First-principles data

Calculations on an In atom (neighbours O at 2.05, 2.12, 2.18, 2.19 and 2.22 Å; nearest metal Zn at 3.06 Å; 4.6 Å from the defect) at an O vacancy holding one H (charge 0; as H on metal; the missing O was bonded to 3 In; nearest metals In at 2.1 Å, In at 2.1 Å, In at 2.2 Å, Zn at 2.9 Å and Ga at 3.5 Å) in amorphous InGaZnO4 cooled from the melt at 3 K/ps with LAK on r2SCAN geometries (remark: not checked against measurements; a learned potential made the glass; it may ionize in a larger cell; the isotropic part lacks core polarization; this form is never the stable one in HSE06) yield an isotropic ¹¹⁵In hyperfine coupling of 145 MHz, a principal ¹¹⁵In hyperfine value (smallest in size) of 141 MHz, a principal ¹¹⁵In hyperfine value (middle in size) of 142 MHz and a principal ¹¹⁵In hyperfine value (largest in size) of 154 MHz.